We ran DFT-HSE06 on AlCrO3 (P63/mmc) (remark: the magnetic order is undecided) and found that its magnetic moment per atom is 0.00 μ_B/atom.

When monoclinic Li2GdSiN3 (C2/m) is calculated with DFT-r2SCAN, the density ρ is 4.55 g/cm3, the decomposition energy ΔEd (compound minus competing phases) is 157 meV atom⁻¹ and the cohesive energy Ec is 4.89 eV per atom.